Computed values

| Compound | Case | Method | Remark | Intrinsic-atomic-orbital (IAO) charge of Si (ground state) [e] |
|---|---|---|---|---|
| HfO2 on Si(001) | Si atom (bonded to 1 O at 1.70 Å and 2 Si at 2.38 to 2.39 Å; 0.0 Å from the defect's centre; 0.3 Å into the Si from the interface) at a Si dangling bond (backed by two Si and one O) (charge -1; 0.3 Å into the Si from the interface) in a stack | HSE06 | one small model of the interface | 0.20 |